Computed values

crystal	space group	system	experimental value	theory	remark	electron affinity [eV]
rhombohedral Bi₂Te₃	R3̄m, No. 166	two-dimensional structure, 2-layer	Bi2Te3 (R-3m): electron affinity 5.2 eV	HSE06@PBE	-	4.28
rutile (TiO₂)	-	(1 0 0) facet, slab thickness = 6.9 Å	TiO2 (rutile, P42/mnm): electron affinity 3.9 eV (approximate)	DFT (PBE)	-	5.68
arsenopyrite FeAsS	-	(0 1 0) facet, slab thickness = 14.0 Å	-	r2SCAN meta-GGA	doubtful	4.68
CaSrSTe	R3m, No. 160	(112̄0) facet, slab thickness = 11.0 Å	-	DFT (PBE)	-	2.56
NbVO5	Cm	(010) surface, 3.7 Å film	-	r2SCAN meta-GGA	-	4.61
GaInBAs₃	P3m1, No. 156	(112̄0) facet, slab thickness = 3.9 Å	-	DFT-LDA	-	3.91
RuPbO₄	P4̄2₁m, No. 113	(1 0 0) facet, slab thickness = 4.7 Å	-	DFT (PBE)	-	5.06
ZnTe	-	(1 1 0) facet, slab thickness = 4.4 Å	ZnTe (cubic, F-43m): electron affinity 3.53 eV (298 K)	HSE06@PBE	-	2.81
BN	-	two-dimensional structure	-	r2SCAN+D3(BJ)	-	0.81
CdTe	-	film, in (110) orientation,, ~9 Å thick, outermost Te replaced by S	-	PBEsol+D3(BJ)	-	4.66
NaLiSb2Se4	Cm	(010) surface, 5.7 Å film	-	DFT-LDA	-	4.55
HgCdS₂	P3m1, No. 156	(112̄0) facet, slab thickness = 6.2 Å	-	DFT (PBEsol)	-	4.27
AlGa₂As₂Sb	P3m1, No. 156	(112̄0) facet, slab thickness = 4.2 Å	-	DFT (PBE)	-	3.75
Ga₃As₂Sb	Cc, No. 9	(0 1 0) facet, slab thickness = 10.7 Å	-	DFT (PBEsol)	-	4.00
AlIn₂Sb₂As	Imm2, No. 44	(0 1 0) facet, slab thickness = 6.6 Å	-	r2SCAN meta-GGA	-	4.52
Mg₃BrCl₅	-	two-dimensional structure	-	HSE06 hybrid DFT	-	1.75